DFT results

tetragonal MgP$_{2}$ (P4$_{3}$2$_{1}$2) | r²SCAN | distance to the next valence band: 0.00 eV
Li3BaMnN3 (R-3) | r2SCAN shifted to the HSE06 gap | refractive index at long wavelengths: 2.44 | electronic permittivity: 5.95 | refractive index at 589 nm: 2.74 | birefringence at long wavelengths: 0.268 | birefringence at 589 nm: 0.373 | onset of direct absorption at 1 per μm: 2.28 eV
rhombohedral ScCu$_{4}$Si$_{2}$ (R-3m) | r²SCAN | wavelength (dip in reflectance): 520 nm | reflectance (dip in reflectance): 31 %
orthorhombic ScRu$_{2}$GaC (Cmcm) | r²SCAN | mean Bader basin volume (Sc): 10.1 Å³ | mean Bader basin volume (Ru): 17.8 Å³ | mean Bader basin volume (Ga): 13.8 Å³ | mean Bader basin volume (C): 11.0 Å³
hexagonal NbMnP (P-62m) | r²SCAN | unscreened plasma energy of free electrons: 2.46 eV | lowest plasmon: 21.64 eV | sunlight absorbed by an opaque piece: 42 % | daylight through a 10 nm film: 20 % | mean interband ε2 from 800 to 2500 nm: 47
orthorhombic LaGa$_{4}$ (Imma) | r²SCAN | mean Bader charge (La): 1.33 e | mean Bader charge (Ga): -0.33 e
RbCe2CuTe4 (Cmcm) | r2SCAN+rVV10 | field gradient Vzz (Rb): 1.06 ×10²¹ V/m² | field gradient's asymmetry (Rb): 0.42 | quadrupole coupling size (Rb): 3.43 MHz | highest NQR line (Rb): 1.77 MHz | field gradient Vzz (Cu): -1.87 ×10²¹ V/m² | field gradient's asymmetry (Cu): 0.85
tetragonal MnPtHfO$_{6}$ (P4$_{2}$nm) | r2SCAN+U | energy of formation: -2.09 eV/atom
orthorhombic La$_{3}$AgGa (Cmcm) | r²SCAN (remark: metallic, and in good metals electrons carry most of the heat) | bulk over shear modulus: 2.06 | longitudinal sound speed: 3.07 km/s | transverse sound speed: 1.66 km/s | mean sound speed: 1.86 km/s | Debye temperature: 178 K | minimum lattice thermal conductivity: 0.37 W/(m K)
SrFe2O(BO3)2 (R32) | r2SCAN+U | electron density of states mass: 28 m_e | effective density of conduction states at 300 K: 3.6e+21 per cm³ | distance to the next conduction band of its spin: 0.00 eV | hole mass: 11 m_e | hole density of states mass: 12 m_e | effective density of valence states at 300 K: 9.9e+20 per cm³
Sc2PdZn (P4/mmm) | r²SCAN | quadrupole coupling size (Pd): 51.5 MHz | highest NQR line (Pd): 15.5 MHz | field gradient Vzz (Zn): 1.03 ×10²¹ V/m² | field gradient's asymmetry (Zn): 0.00 | quadrupole coupling size (Zn): 3.03 MHz | highest NQR line (Zn): 0.909 MHz
monoclinic Ba$_{4}$Sn$_{5}$Ge$_{2}$ (P2/m) | r²SCAN | width of hyperbolic range: 0.00 eV | mean interband ε2 from 800 to 2500 nm: 29